reaction Ti(CH3CH(CH3)O)2(NH)* → Ti(CH3CH(CH3)O)2N* + H* on N/Ti-terminated TiN(100)
functional: rev-vdW-DF2
breaking N-H bond distance at the TS: 1.39 Å
ν‡ (magnitude of the imaginary frequency, fixed slab): 1415 cm-1
net Bader charge of the adsorbate at the transition state: -0.44 e
zero-point energy contribution to the forward activation barrier: -0.10 eV

the reaction NH3* + O* → NH2* + OH* on Ir(111)
functional: rev-vdW-DF2
breaking N-H bond distance at the TS: 1.41 Å
TS H···O distance (bond formation): 1.12 Å
ν‡ (magnitude of the imaginary frequency, fixed slab): 468 cm-1
net Bader charge of the adsorbate at the transition state: -0.57 e
zero-point energy contribution to the forward activation barrier: -0.14 eV

the reaction NH* → H* + N* on Mo(110) precovered with 12.5 NH per nm², 1.12 nm² cell
functional: rev-vdW-DF2
breaking N-H bond distance at the TS: 1.42 Å
ν‡ (magnitude of the imaginary frequency, fixed slab): 1415 cm-1
net Bader charge of the adsorbate at the transition state: -1.11 e
zero-point energy contribution to the forward activation barrier: -0.18 eV

reaction Ta(N(CH3)2)(NH3)* → Ta(HN(CH3)2)(NH2)* on N-terminated ε-TaN(10-11)
functional: rev-vdW-DF2
breaking N-H bond distance at the TS: 1.26 Å
TS N···H distance (bond formation): 1.41 Å
ν‡ (magnitude of the imaginary frequency, fixed slab): 1126 cm-1
net Bader charge of the adsorbate at the transition state: 0.87 e
zero-point energy contribution to the forward activation barrier: -0.12 eV